Formula; Space group; System; Theory; Remark; Result
MoP; P-6m2; vacancy-mediated migration of niobium, on Mo's site, paired with a vacancy of Mo, rich limits set by the pure elements or spontaneous vacancies, ignoring other compounds; r2SCAN meta-GGA; "this method missed its lab check; a structure wasn't relaxed in its final electronic state; diffusion in real samples may be far faster"; "activation energy of diffusion with equilibrium vacancies, Mo-rich 6.35 eV; activation energy of diffusion with equilibrium vacancies, P-rich 4.94 eV"
Zn_Al substitutional at a three-N-backed Al dangling-bond site near a Si3N4/polar-face Al0.25Ga0.75N interface; -; 0.7 Å into the Al0.25Ga0.75N from interface 1, the metal face, (0001), of Al0.25Ga0.75N against Si3N4; HSE06 hybrid DFT; "one site in one model; this method missed its lab check"; a_iso (67Zn, atom with the most spin, q = -1) 423.7 MHz
In-Ga-Zn oxide (amorphous, 2:1:2 metal atomic ratio); -; "In atom (bonded to 5 O; 3.43 Å from the defect) at an O vacancy holding one H (charge +1; as H on metal; the missing O was bonded to 2 Ga and 1 Zn; nearest metals Ga at 1.7 Å, Zn at 2.1 Å, Ga at 2.8 Å, Zn at 2.9 Å and In at 3.4 Å)"; LAK on r2SCAN geometries; "such values missed their lab check, which had only other elements; a learned potential made the glass; includes a lasting rearrangement of the glass"; QCC C_Q for In-115 105 MHz
monoclinic ZrO2; P2_1/c; nitrogen on the oxygen site, on the O site with 3 Zr neighbours at a mean 2.09 Å, net spin 1 μB at charge +2 and 0 μB at charge +1, in a metastable form at charge +2; HISS; "one charge is never the lowest (negative U); such values missed their lab check"; "vertical emission energy for recombination of a conduction band electron with the defect in charge state +2 2.45 eV; vertical defect-to-conduction-band transition energy, initial charge +1 5.34 eV"
zinc-blende Si0.5Ge0.5; -; nickel on the silicon site, an ordered alloy, charge +1, spin 1/2, about C3v symmetry, nucleus: Ni with 4 Ge at 2.31 to 2.35 Å, part of the defect and with the most spin; HSE06 hybrid DFT; sensitive to the k-mesh; "site spin magnetisation (Voronoi-cell integration) 0.688 electrons; site-projected net spin of s character (PAW sphere) 0.002 electrons; integrated p spin density inside the atomic PAW sphere 0.036 electrons; d contribution to the site's PAW-sphere spin magnetisation 0.544 electrons"
antiferrodistortive TiSrO3; -; missing strontium atom, net spin 1 μB at charge -1 and 0 μB at charge -2; HISS; "one charge is never the lowest (negative U); depends on the cell's size; may include a distortion of the host itself; such barriers missed their lab check, and real ones can be far lower"; Eb,n (classical, CC diagram, q = -1 before capture) 0.63 eV
unpassivated NiO(100) surface; -; "top Ni atom (originally bonded to 5 O) carrying 2 Cl and 1 TMEDA (the surface has 2 H on its O atoms; TMEDA = tetramethylethylenediamine), 1.38 nm² cell"; r2SCAN+rVV10; -; "Bader partial charge on the nickel atom 1.05 e; total ligand charge by Bader partitioning -1.08 e; outward shift of the Ni atom 1.90 angstrom; shortest bond distance from the Ni atom to the surface 1.89 angstrom; no. of Ni-surface bonds left 1"
clean rutile SnO2(110); -; "C atom (in C9H17HfN2; bonded to 3 H and N; C-N 1.45 Å; one of 3 alike) of reacted HfCp(NMe2)3 (split into C9H17HfN2 (on O) and C2H6N (on Sn)), coverage 0.78 per nm²"; HSE06 ΔSCF on r2SCAN+rVV10 geometries; "its lab check passed, but had no case like this; other products may be lower"; EB(C 1s) (adsorbate-free surface E_vac = 0, calibrated to one experimental line) 291.64 eV
gaseous HfO2; -; name: hafnium dioxide; binary-encounter-Bethe (BEB) theory on G0W0 levels//ωB97X-D3(BJ); not checked against measurements; "total electron ionization cross section at 70 eV 9.28 Å²; total electron ionization cross section at 100 eV 9.16 Å²; total electron ionization cross section at 200 eV 7.52 Å²; total electron ionization cross section at 500 eV 4.55 Å²; total electron ionization cross section at 1000 eV 2.79 Å²"
reaction Hf(N(CH3)2)CpN* + H* → HfCpN* + HN(CH3)2* on Hf/N-terminated HfN(100); -; -; harmonic transition-state theory on r2SCAN+rVV10//rev-vdW-DF2; "the same calculation in rev-vdW-DF2 missed its lab check on barriers; the saddle is only one stage's, and another may be higher; DFT didn't follow the whole path"; "lg(kf/s⁻¹) at 200 °C, site-normalised, unit coverages -12.6; lg(kf/s⁻¹) at 300 °C, site-normalised, unit coverages -7.9; lg(kf/s⁻¹) at 400 °C, site-normalised, unit coverages -4.6; log10 kb (s⁻¹ per site, unit coverages) at 300 °C 7.1"
AlH3(N(CH3)3) adsorbed on Al/Ni-terminated NiAl(110) precovered with 2.4 dmap per nm²; -; 1.64 nm² cell, dmap: 1-dimethylamino-2-propoxide; RPBE//rev-vdW-DF2; "the same calculation in rev-vdW-DF2 missed its lab check on clean surfaces; the layer has a lower arrangement that the search missed; the clean surface's cell may differ in width"; ΔE_ads relative to the clean surface (positive = weaker adsorption) 0.06 eV
the reaction IrO(hfac)* → IrO* + hfac* on Ir(100); -; hfac: hexafluoroacetylacetonate; harmonic transition-state theory on rev-vdW-DF2; "this method missed its lab check on barriers; the saddle is mainly another motion than the bond's breaking"; "log₁₀ of the forward rate constant kf (s⁻¹) at 200 °C 8.5; log₁₀ of the forward rate constant kf (s⁻¹) at 300 °C 9.3; log₁₀ of the forward rate constant kf (s⁻¹) at 400 °C 9.9; log10 kb (s⁻¹ per site, unit coverages) at 300 °C -0.8"